Calculated properties

## amorphous InGaZnO4 with a low mass density of 4.75 g cm⁻³, In atom (neighbours O at 2.09, 2.10, 2.11, 2.12 and 2.15 Å; nearest metal Zn at 2.97 Å; 4.78 Å from the defect) at an O vacancy (charge +1; the missing O was bonded to 1 In and 2 Zn; nearest metals In at 1.9 Å, Zn at 2.4 Å, Zn at 2.7 Å, Ga at 3.2 Å and Ga at 3.4 Å)
r²SCAN results
remark: a learned potential made the glass; this form is never the stable one in HSE06
net s spin on the atom (in its PAW sphere): 0.006 electrons
net p spin on the atom (in its PAW sphere): 0.000 electrons
net d spin on the atom (in its PAW sphere): 0.000 electrons

## amorphous mixed oxide of indium, gallium and zinc in the atomic proportions 3:2:1, Zn atom (neighbours O at 2.03, 2.04, 2.11, 2.20 and 2.35 Å; H at 1.77 Å; nearest metal Zn at 2.84 Å; 1.77 Å from the defect) at an O vacancy holding one H (charge 0; as H on metal; the missing O was bonded to 1 In, 2 Ga and 1 Zn; nearest metals In at 1.8 Å, Ga at 2.0 Å, Zn at 2.2 Å, Ga at 2.5 Å and Ga at 3.5 Å)
LAK on r²SCAN geometries results
remark: a learned potential made the glass; it may ionize in a larger cell; this form is never the stable one in HSE06
net s spin on the atom (in its PAW sphere): 0.019 electrons
net p spin on the atom (in its PAW sphere): 0.024 electrons
net d spin on the atom (in its PAW sphere): 0.016 electrons

## amorphous oxide of Ga and Zn in the atomic ratio 5:1, Ga atom (neighbours O at 1.83, 1.89 and 1.90 Å; H at 1.57 Å; nearest metal Ga at 3.00 Å; 1.57 Å from the defect) at an O vacancy holding one H (charge 0; as H on metal; the missing O was bonded to 3 Ga; nearest metals Ga at 1.7 Å, Ga at 2.2 Å, Ga at 2.4 Å, Ga at 3.1 Å and Zn at 3.5 Å)
LAK on r²SCAN geometries results
remark: a learned potential made the glass; this form is never the stable one in HSE06
net s spin on the atom (in its PAW sphere): -0.008 electrons
net p spin on the atom (in its PAW sphere): 0.001 electrons
net d spin on the atom (in its PAW sphere): 0.012 electrons

## amorphous oxide of Ga and Zn in the atomic ratio 1:1, O atom (neighbours Zn at 1.94 Å (which has 3 O), Ga at 1.95 Å (5 O), Zn at 2.01 Å (4 O), Zn at 2.14 Å (3 O); 1.97 Å from the defect) at an O vacancy holding one H (charge 0; as H on metal; the missing O was bonded to 1 Ga and 3 Zn; nearest metals Zn at 1.7 Å, Zn at 2.0 Å, Ga at 2.2 Å, Zn at 2.3 Å and Ga at 3.3 Å)
r²SCAN results
remark: a learned potential made the glass; this form is never the stable one in HSE06
net s spin on the atom (in its PAW sphere): 0.009 electrons
net p spin on the atom (in its PAW sphere): 0.074 electrons